Calculations on one impact of a neutral 50 eV Ar atom on bare m-HfO$_{2}$(-111) surface (incident at 30° from the normal, on a line that passes 1.97 Å from O 1.0 Å below the top and 0.48 Å from Hf 1.5 Å below the top, slab at 0 K, depths below the host's highest atom, negative above it) with r2SCAN molecular dynamics (remark: one trajectory, not a mean) yield an instantaneous projectile kinetic energy (t = 27.9 fs) of 9.46 eV, an instantaneous projectile kinetic energy (t = 40.9 fs) of 26.64 eV, an instantaneous projectile kinetic energy (t = 52.3 fs) of 27.01 eV, an instantaneous projectile kinetic energy (t = 58 fs) of 26.97 eV and an instantaneous projectile kinetic energy (t = 69.4 fs) of 26.93 eV.
With r2SCAN ΔSCF on r2SCAN+rVV10 geometries, we obtain for an O atom (in C9H17N2O3Ti; bonded to O and C; accepting an H bond from O) of the adsorbed product of the step O-Ti(C5H5)(NMe2)2* + O3 → O-Ti(NMe2)2(C5H5O3)* (earlier: TiCp(NMe2)3 binds at O-H and loses NMe2 as HNMe2) on SiO$_{2}$(101) (α-cristobalite, single SiOH: 4.9 nm⁻²) (coverage 0.61 per nm²) (remark: its lab check passed, but had no case like this; the product may have lower forms) an O 1s BE shift from the substrate line (initial-state part only) of 2.27 eV.